First-principles data

We ran rev-vdW-DF2 on adsorbed CCHCHC(C)CHC on Rh(111) and found that its shortest C–Rh bond length between adsorbate and surface is 1.95 angstrom and its longest C–C bond in the adsorbed species is 1.47 angstrom.